Simulation summary

crystal, symmetry, system, method, remark, result
H-terminated Ge(001)-(2×1) except at the reaction site, -, "reaction Si4H10(g) → Si2H5* + Si2H5* (dissociative adsorption) at the two atoms of one dimer (bare Ge and bare Ge), in-plane supercell area 2.56 nm²", r2SCAN+rVV10, -, length of the new Si-Ge bond in the product (shorter of two) 2.38 Å; length of the new Si-Ge bond in the product (longer of two) 2.39 Å
clean GaN(10-10), -, "reaction Ga(CH3)3(g) → Ga(CH3)2* + CH3* (dissociative adsorption; Ga(CH3)2 goes to the N atom and CH3 to the Ga atom) at two bonded surface atoms (bare Ga and bare N), 1.32 nm² cell", r2SCAN+rVV10, -, zero-point correction to the adsorption energy before reaction 0.04 eV; zero-point correction to the reaction energy (from the separated reactants to the product) 0.07 eV
α-cristobalite SiO2(101) with a single-silanol surface concentration of 4.9 × 10¹⁴ cm⁻², -, "reaction O-InMe2* + H → O-InMe(CH2)* + H2 (hydrogen abstraction by a radical; following O-H* + InMe3 → O-InMe2* + CH4; the grafted In is bonded to one O and one OH of the surface), A_cell = 1.63 nm²", r2SCAN+rVV10, -, "highest occupied level of the slab (before the step, relative to vacuum) -6.59 eV; lowest unoccupied level of the slab (before the step, relative to vacuum) -1.40 eV; change in the cell's outward dipole (at the transition state, from the surface before the step) -0.14 e Å"
solid C3H6Cl6Si3 (SMILES Cl[Si]1(Cl)C[Si](Cl)(Cl)C[Si](Cl)(Cl)C1), -, "molecular crystal, space group P-1, 2 formula units per primitive cell", rev-vdW-DF2, -, mean Si-Cl bond length 2.068 Å; mean Si-C bond length 1.867 Å; shortest intermolecular Cl-H contact 2.83 Å; shortest intermolecular Cl-Cl contact 3.51 Å; shortest intermolecular Cl-C contact 3.72 Å
pristine Ru(0001), -, "bis(ethylcyclopentadienyl)ruthenium adsorbed on a full inhibitor layer of iodoethane (bound by EtI → C2H4* + I* + ½ H2; 2.5 per nm²), in-plane cell area 1.57 nm²", r2SCAN+rVV10, not checked against measurements, molecular adsorption energy (negative if bound) -0.98 eV
amorphous oxide with a metal composition of In:Ga:Zn = 3:1:2, -, "Zn atom (bonded to 4 O; 3.87 Å from the defect) at an O vacancy holding two H (charge +2; as one H on metal and a hydroxyl; the missing O was bonded to 2 In, 1 Ga and 1 Zn; nearest metals In at 2.0 Å, In at 2.2 Å, Ga at 2.2 Å, Zn at 2.9 Å and Ga at 3.4 Å)", LAK on r2SCAN geometries, "such values missed their lab check; a learned potential made the glass; the sign means little, as η is near 1", quadrupole coupling C_Q of ⁶⁷Zn -25.8 MHz
bare RuAl(110), -, "surface Ru atom (bonded to 6 Al and 4 Ru, and to 2 C of the adsorbate; 0.2 Å above the adsorbate-free surface's top heavy atom; one of 2 alike) beside intact adsorbed Cr(CO)6, coverage 1.00 per nm²", RPBE ΔSCF on r2SCAN+rVV10 geometries, "its lab check passed, but had no case like this; at best metastable, as a reacted form is lower", core-level Ru 3d5/2 binding-energy shift (relative to the substrate's own line) 0.51 eV
surface reaction MoF6(ads) + SiH3(ads) → MoF5(ads) + SiH3F(ads) on Mo(111), -, -, RPBE//rev-vdW-DF2, this method puts whole depositions too far uphill, reaction energy (each species adsorbed separately) -0.23 eV
one Mn atom on free-standing monolayer 1H-WS2 with one S vacancy in the upper face, -, -, r2SCAN+rVV10, not checked against measurements; assumes that the spin changes freely, barrier to pass through the sheet from where it lands (from above) 5.47 eV; barrier to pass through the sheet from where it lands (from below) 3.46 eV
As-doped 2H-MoSe2 (P63/mmc) with 1% of Se sites substituted (3.2×10²⁰ cm⁻³), -, "bulk layered material, ordered neutral dopants, lattice constants fixed at pristine r2SCAN+rVV10 values, SOC neglected", r2SCAN on r2SCAN+rVV10 geometries, not checked against measurements, energy of the conduction valley at 0.25 of the way from K to H relative to the band edge (undoped host) 0.179 eV; change on doping in the energy of the conduction valley at 0.25 of the way from K to H relative to the band edge -0.004 eV; depth of the valence valley at K below the valence band edge (undoped host) 0.323 eV; change on doping in the depth of the valence valley at K below the valence band edge -0.017 eV
Pt, "Fm-3m, No. 225", "cleavage along the (110) plane, cut across the 1.39 Å interlayer gap", r²SCAN, "a lower, probably false magnetic state was set aside", density of broken bonds 54.7 per nm²; longitudinal elastic stiffness along the plane's normal 336 GPa
amorphous oxide with a metal composition of In:Ga:Zn = 1:3:2, -, "O atom (bonded to 3 Ga at 1.87 to 1.96 Å), non-defective cell, melt-quench realization 7", r2SCAN with semicore states, such values missed their lab check; a learned potential made the glass, quadrupole coupling C_Q of ¹⁷O 4.80 MHz
the aqueous equilibrium [Al(H2O)6]³⁺ + C3H6NO2⁻ ⇌ [Al(C3H7NO2)(OH)(H2O)4]²⁺ + H2O, -, "ligand, in any protonation state: β-alaninate", ωB97M-V/SMD//B3LYP-D4 with no outer waters, this method missed its lab check; the method's mean absolute error on like measurements is 8.1 log units, log10 of the binding constant at 25 °C 21.6; standard Gibbs energy of reaction at 25 °C -123.1 kJ/mol
CH3CH(CH3)CH3 adsorbate on the silicon-terminated (112) face of tetragonal-phase WSi2, -, -, RPBE//rev-vdW-DF2, the same calculation in rev-vdW-DF2 missed its lab check, adsorption energy (negative if bound) 0.20 eV; formation energy (against CH4(g) and H2(g)) 2.57 eV
4H-SiC, -, "As_Si–F_C, global-minimum configuration found for each charge state", HSE06, not checked against measurements, lowest principal value of the elastic dipole (positive if it expands the crystal) (charge 0) -6.9 eV; middle principal value of the elastic dipole (positive if it expands the crystal) (charge 0) 15.5 eV; highest principal value of the elastic dipole (positive if it expands the crystal) (charge 0) 29.3 eV
alpha-quartz GeO2, "P3_121, No. 152", "N_O, charge +1, spin 1, about C1 symmetry, nucleus: Ge with 3 O at 1.71 to 1.72 Å and 1 N at 1.95 Å, 1.95 Å from the atom with the most spin", DD-PBE0 on HSE06 geometries, "a lower, rearranged state exists", quadrupole coupling eQVzz/h of ⁷³Ge -65.4 MHz; net spin on the atom (in its Voronoi cell) -0.006 electrons
pristine W(110), -, "(cyclopentadienyl)tris(dimethylamido)hafnium adsorbed on a full inhibitor layer of methanesulfonic acid (bound by MeSO3H → CH3SO3* + ½ H2; 6.1 per nm²), less one molecule per cell,, in-plane cell area 1.48 nm², pressure of the gas 10 Pa", transition-state theory on r2SCAN+rVV10, not checked against measurements; with estimated vibrations, "log10 of the equilibrium fractional coverage by the intact molecule, ignoring reactions (250 °C) -7.8"
gas-phase protolysis Ni(CH2CHCH2)Cp + HI → Ni(CH2CHCH2)I + CpH, -, -, ωB97M-V//ωB97X-D3(BJ), -, Eckart tunneling factor at the highest transition state (100 °C) 2; Eckart tunneling factor at the highest transition state (200 °C) 1.5; Eckart tunneling factor at the highest transition state (300 °C) 1.3; Eckart tunneling factor at the highest transition state (400 °C) 1.2
titanium silicide TiSi2, "Fddd, No. 70", "Si-rich by 0.2 at.%, a < b < c", RPBE + dilute-defect thermodynamics, the same calculation in r2SCAN missed its lab check on diffusion in compounds, "effective activation energy at 300 °C of diffusion by the Si vacancy, formation plus migration (along a) 3.69 eV; effective activation energy at 300 °C of diffusion by the Ti vacancy, formation plus migration (along a) 4.00 eV; effective activation energy at 300 °C of diffusion by the Si interstitial, formation plus migration (along a) 1.44 eV; effective activation energy at 300 °C of diffusion by the Ti interstitial, formation plus migration (along a) 6.53 eV"
MgAg2In, Fm-3m, r2SCAN structure, r2SCAN+SOC + Boltzmann transport with a constant mean free path, not checked against measurements; the lattice has imaginary phonons at 295 K in one or more functionals, "transverse orbital magnetoresistance Δρ/ρ (averaged over three axes, with field times mean free path at 100 T nm) 1.1 %; transverse orbital magnetoresistance Δρ/ρ (averaged over three axes, with field times mean free path at 1000 T nm) 26 %; longitudinal orbital magnetoresistance Δρ/ρ (averaged over three axes, with field times mean free path at 100 T nm) 0.54 %; longitudinal orbital magnetoresistance Δρ/ρ (averaged over three axes, with field times mean free path at 1000 T nm) 17 %"
Mo_5 cluster on the clean distorted cubic TaN(100) surface, -, without surface reaction, r2SCAN+rVV10, "this method missed its lab check; rests on an intact structure that is metastable against reacting with the surface; the program warned about an electronic state; the slab's magnetism may be an artefact; a soft, vacancy-free slab, unlike the real crystal", energy of the heaped or upright form less the flat-lying form -0.05 eV
hydrogenated amorphous silicon nitride (SiN:H) with 20% H (modelled as Si44N62H26), -, "reaction Si-H + HF → Si-F + H2 of one molecule with one Si-H bond, at one 1.49 Å bond picked for a low product, with the attacked Si bonded to 1 H and 3 N, and the leaving H to 1 Si", rev-vdW-DF2 on r2SCAN+rVV10 geometries, the same calculation in r2SCAN+rVV10 missed its lab check on reaction energies; the glass is a bond-switching model, "reaction energy (from the free gas and the empty glass, with the by-product removed to the gas, negative if favourable) -1.56 eV"
gas-phase oxidative addition of H2O to PtCl2(CO)2 to form PtH(OH)Cl2(CO)2, -, -, transition-state theory with Eckart tunneling on PW6B95-D3(BJ)//ωB97X-D3(BJ), the same calculation in ωB97M-V missed its lab check on rates; may be far slower at low pressure, "log10 of the rate constant in cm³ molecule⁻¹ s⁻¹ (100 °C, high-pressure limit) -51.2; log10 of the rate constant in cm³ molecule⁻¹ s⁻¹ (200 °C, high-pressure limit) -43.3; log10 of the rate constant in cm³ molecule⁻¹ s⁻¹ (300 °C, high-pressure limit) -38.0; log10 of the rate constant in cm³ molecule⁻¹ s⁻¹ (400 °C, high-pressure limit) -34.3"
amorphous In-Ga-Zn oxide (In:Ga:Zn = 1:1:4), -, "Zn atom (with a share of the trapped electrons; neighbours O at 1.94, 2.02 and 2.26 Å; nearest metal Ga at 2.62 Å; 1.51 Å from the defect) at an O vacancy (charge 0; the missing O was bonded to 1 In, 1 Ga and 1 Zn; nearest metals Ga at 1.4 Å, Zn at 1.5 Å, In at 2.8 Å, Ga at 3.3 Å and Zn at 3.5 Å)", HSE06 ΔSCF on r2SCAN geometries, not checked against measurements; a learned potential made the glass, core-level Zn 2p binding-energy shift (relative to its element's mean in the defect-free film) -0.10 eV
InGaZnO4 in the amorphous phase, -, "O atom (bonded to 2 In and 1 Ga at 1.84 to 2.11 Å), non-defective cell, melt-quench realization 4", r2SCAN with semicore states, such values missed their lab check; a learned potential made the glass, quadrupole coupling C_Q of ¹⁷O 5.47 MHz
two-atom system of uncharged Na and As in free space, -, most stable electronic state found within the spin-unrestricted approach, scalar-relativistic r2SCAN, -, net number of unpaired spins (2 Å apart) 2; net number of unpaired spins (2.2 Å apart) 2; net number of unpaired spins (2.4 Å apart) 2
missing Cu atom in the fcc Cu(111) surface, -, "larger surface supercell with 150 sites in total, non-reconstructed", RPBE, the same calculation in r2SCAN missed its lab check on pure metals' adatoms, migration barrier 0.63 eV
gaseous MoCp2, -, name: bis(cyclopentadienyl)molybdenum, ωB97M-V//ωB97X-D3(BJ), "the singlet is spin-contaminated, so the true gap is probably about twice this", electronic energy of the singlet relative to the triplet 0.21 eV
"SiBCN (amorphous, 8 at% H, model formula Si28B24N54C8H10)", -, "one CH4 molecule, lowest-energy site in one cell, centered 2.42 Å from the nearest atom of the pristine glass, shortest H–H contact 2.20 Å", r2SCAN on r2SCAN+rVV10 geometries, "not checked against measurements; the glass is a bond-switching model; for the intact gas, which may also react with the glass", "solution energy (from the free gas, negative if bound) -0.10 eV"
Ga/Gd co-substituted wurtzite AlN with cation-site fractions of 16.7% Ga and 16.7% Gd, -, "zero stress, one Al32Ga8Gd8N48 special quasirandom structure (SQS)", LDA, -, static permittivity perpendicular to c (at fixed strain) 10.12; static permittivity along c (at fixed strain) 12.03
"vacancy on an O site in a stack of (010)-oriented monoclinic HfO2 between Mo(110) electrodes, enriched by 5.6 O atoms per square nanometre", -, "interface 1, m-HfO2 side, 9.4 Å from the electrode's surface plane, site bonded to 4 Hf, 9.4×10¹³ /cm²", HSE06, one site in one model; not checked against measurements, formation energy at the electrode's Fermi level (against O2 molecules) 6.48 eV; scavenging energy to move this site's O into the electrode (negative if favourable) (between the electrode's inner atoms) 5.97 eV; energy to move this site's O to the nearer interface (negative if favourable) 2.79 eV
Rh, "Fm-3m, No. 225", "stretched along [100], otherwise unconstrained", PBEsol, the same calculation in r2SCAN missed its lab check; in r2SCAN an instability sets in before the peak, ideal tensile strength (first peak of the true stress) 40.3 GPa